DFT results

With DFT (PBEsol), we obtain for SrLa2PbO6 (R-3) (remark: without LO-TO splitting) a highest-frequency Γ mode without LO–TO splitting of 545 cm^-1. Calculations on the Au-Pd compound AuPd4 (I4/mmm) with DFT (PBEsol) yield an electronic density of states near the Fermi level (within about 0.2 eV) of 1.716 states/eV per atom. With SevenNet-0 (machine-learned potential), we obtain for the Ni-Co-Al compound Ni4CoAl5 (P4/mmm) (remark: without LO-TO splitting) a highest-frequency Γ mode without LO–TO splitting of 313 cm^-1. Calculations on the Ti-Pd-Au compound TiPdAu6 (C2/m) (-2% uniaxial strain along [100]) with DFT (PBEsol) yield an electronic density of states near the Fermi level (within about 0.2 eV) of 0.573 states/eV per atom, an E_strain of 1.831 meV atom⁻¹ and a stress along the uniaxial loading direction (positive for tension) of -1.809 GPa.